Calculated properties

* clean (001) surface of InAs in the β2(2×4) structure, reaction AsH2C(CH3)3(g) → AsHC(CH3)3* + H* (dissociative adsorption) at the two atoms of one dimer (bare As and bare As), top-layer dimer, 2.96 nm² cell: rev-vdW-DF2//r2SCAN+rVV10 (remark: not checked against measurements) energy change on going from the separated reactants to the product -0.23 eV, reaction energy at the most stable site found, from separated reactants to product -0.79 eV
* amorphous In-Ga-Zn oxide (In:Ga:Zn = 1:4:1), O atom (bonded to 1 In and 2 Ga; 2.91 Å from the defect) at interstitial H (charge +1; as a hydroxyl; nearest metals Ga at 2.3 Å, Ga at 2.4 Å, Ga at 2.7 Å, Ga at 3.0 Å and Ga at 3.0 Å): HSE06 on r2SCAN geometries (remark: such values missed their lab check; a learned potential made the glass) electric quadrupole coupling constant C_Q of the O-17 nucleus 5.59 MHz